We ran r²SCAN+U on Pr3Mn2Sb3O14 (R-3m) and found that its Pr 5d orbital occupancy per atom is 1.2, its occupied Pr 5d band centre relative to the VBM is -3.97 eV, its Mn 3d orbital occupancy per atom is 5.1, its occupied Mn 3d band centre relative to the VBM is -2.71 eV, its Sb 5s orbital occupancy per atom is 0.7 and its occupied Sb 5s band centre relative to the VBM is -9.42 eV.